| formula | space group | theory | result |
|---|---|---|---|
| PrRu2Ge2 | I4/mmm | DFT (r2SCAN) | electrons per atom (filled shells, Ge 4p) 2.7; band centre from the Fermi level (filled shells, Ge 4p) -3.35 eV |
| CuMnTeS | R3m | DFT (r2SCAN) | mean Bader charge (Cu) 0.32 e; mean Bader charge (Mn) 1.17 e; mean Bader charge (Te) -0.37 e; mean Bader charge (S) -1.12 e |
| C18H48GeSi4 | R3 | r2SCAN+rVV10 | distance to the next valence band 0.00 eV |
| Mg8RhAu2 | C2/m | DFT (r2SCAN) | wavelength (dip in reflectance) 610 nm; reflectance (dip in reflectance) 63 % |
| Ba5Ga5Sb | P-6m2 | DFT (r2SCAN) | resistivity times mean free path along worst axis 102 ×10⁻¹⁶ Ω m² |
| CaGa2Al2 | I4/mmm | DFT (r2SCAN) | elastic constant (C11) 110 GPa; elastic constant (C12) 40.8 GPa; elastic constant (C13) 39.3 GPa; elastic constant (C33) 141 GPa; elastic constant (C44) 33.4 GPa; elastic constant (C66) 31.6 GPa |
| Li2ZnGe | P63/mmc | DFT (r2SCAN) | states at the Fermi level 0.078 per eV per atom |
| LuGaF6 | Fm-3m | DFT (r2SCAN) | field gradient Vzz (Lu) 0.00 ×10²¹ V/m²; field gradient Vzz (Ga) 0.00 ×10²¹ V/m²; field gradient Vzz (F) 10.8 ×10²¹ V/m²; field gradient's asymmetry (F) 0.00 |
| CaIrSi3 | I4mm | DFT (r2SCAN) | states at the Fermi level 0.37 per eV per atom |
| Ba2NF | P-3m1 | DFT (r2SCAN) | gap slope with pressure -5.0 meV/GPa; theoretical gap slope with log volume 0.26 eV; theoretical least direct gap slope with log volume 0.58 eV; hydrostatic bulk modulus 50.7 GPa |
| RhAu5 | Amm2 | DFT (r2SCAN) | energy of formation 0.10 eV/atom |
| V2PtSi2 | P4/mbm | DFT (r2SCAN) | states at the Fermi level per eV per atom of its element (V 3d) 0.31; states at the Fermi level per eV per atom of its element (Pt 5d) 0.026; states at the Fermi level per eV per atom of its element (Si 3p) 0.022 |